DFT results

Within MACE-MPA-0 (machine-learned potential), neutral antisite P on the Ga sublattice (P_Ga) (site 5 of 6) in trigonal Ga6P2As3Sb in No. 156 (36-atom cell, from the pure elements) is found to have a defect formation enthalpy ΔHf of 2.11 eV.
A neutral vacancy on the Hg sublattice (V_Hg) in trigonal ordered Hg0.5Zn0.5Te in No. 156 (36-atom cell, from the pure elements) was studied in PET-OMAD-S (machine-learned potential), where its defect formation enthalpy ΔHf equals 1.20 eV.
A neutral Pt-on-Ti antisite in Ti3Pt in Pm-3n (32-atom cell, Ti-rich) was studied in DFT-PBE, where its defect formation enthalpy ΔHf equals 1.23 eV.
Within PET-OMat-S (machine-learned potential), neutral antisite Zr on the Hf sublattice (Zr_Hf) in tetragonal ordered Hf0.5Zr0.5N in No. 123 (under -0.8% of biaxial strain in the (001) plane, 32-atom cell, from the pure elements) is found to have a defect formation enthalpy ΔHf of -0.05 eV.